Task: estimate the DFT-PBEsol result for Cu4 Pt3 (R3m).
Answer: heat of formation -0.08 eV per atom

Task: estimate the WC result for Cu2 Li1 Mg3 (P4/mmm).
Answer: heat of formation -0.06 eV per atom

Q: What does DFT-HSE06 give for Eu1 Ni4 Sb2 (I4/mcm) (remark: doubtful: it includes the strain energy of another functional's geometry)?
A: The heat of formation is -0.44 eV per atom.

Q: What does RPA@r2SCAN give for Cu2 Mg3 O5 (Immm)?
A: The heat of formation is -1.77 eV per atom.

Q: What does DFT-r2SCAN give for Hg1 Mg2 Se1 Te4 Zn2 (Cm)?
A: The heat of formation is -0.71 eV per atom.

Task: estimate the DFT-r2SCAN result for Ge1 Nb1 Si1 Zr1 (Pmmm).
Answer: heat of formation -0.41 eV per atom

Task: estimate the DFT-r2SCAN result for Ba5 O1 Sb2 Te1 (P4/mmm).
Answer: heat of formation -1.84 eV per atom

Q: What does TM give for Sb5Se4 (I4/m) (remark: doubtful: it includes the strain energy of another functional's geometry)?
A: The heat of formation is 0.00 eV per atom.

Q: What does DFT-HSE06 give for Pd2 Pt13 (P-1) (remark: doubtful: it includes the strain energy of another functional's geometry)?
A: The heat of formation is -0.01 eV per atom.

Task: estimate the r2SCAN+rVV10 result for Cl3 H4 N1 Pb1 (R3).
Answer: heat of formation -0.91 eV per atom

Q: What does SCAN+rVV10 give for B4 C4 Li1 Na3 (P-6m2)?
A: The heat of formation is -0.21 eV per atom.

Q: What does PET-OMat-S (machine-learned potential) give for S3 Se3 Sn2 Zr1 (R3) (remark: doubtful: it includes the strain energy of another functional's geometry)?
A: The heat of formation is -0.66 eV per atom.